| formula | symmetry | method | result |
|---|---|---|---|
| RbAgNbBr6 | P-31c | r²SCAN+rVV10 | band center ε_4p − E_VBM of occupied Br states -3.25 eV |
| NaSm2US6 | R3 | r²SCAN+rVV10 | E_f -1.9 eV per atom |
| Ti4N | Pm-3m | r²SCAN | G-modulus 88.8 GPa; Young's modulus 226 GPa; negative ratio of transverse to axial strain 0.27; theoretical density 4.75 g cm⁻³; modulus of hydrostatic compression 164 GPa; universal anisotropy 0.11 |
| HfMnSi | P4/nmm | r²SCAN | magnitude of the Mn spin magnetic moment with spin-orbit coupling 2.46 μ_B |